* gas-phase reaction GeBr4 → GeBr3 + Br: PBE0-D3(BJ) Ge-Br bond length to the leaving ligand in the reactant 2.276 angstrom, sum of Wiberg-Mayer bond orders to the leaving ligand 0.92, k_rel (relaxed force constant) of the bond undergoing dissociation 218 N/m, net Bader charge on the leaving group in the reactant -0.40 e, electronic dissociation energy with fragments kept at their geometries in the reactant 310 kJ/mol